Computed values

At the r2SCAN on HSE06 geometries level, the (V(N) + Sc(Al)) complex in 2H-AlN (charge 0, spin 1/2, about Cs symmetry, nucleus: Al with 3 N at 1.88 to 1.90 Å, 2.93 Å from the atom with the most spin) (remark: the isotropic part lacks core polarization) shows an isotropic ²⁷Al HFCC of -43.2 MHz and a b(²⁷Al) = (A_∥ − A_iso)/2 of -2.85 MHz.
According to DD-PBE0 on HSE06 geometries, Hf on Al's site next to interstitial O in α-Al2O3 in R-3c (charge +2, spin 1/2, about C1 symmetry, nucleus: Al with 6 O at 1.75 to 1.93 Å, 1.78 Å from the atom with the most spin) (remark: the isotropic part lacks core polarization) has an isotropic ²⁷Al HFCC of -26.4 MHz and a b(²⁷Al) = (A_∥ − A_iso)/2 of 1.03 MHz.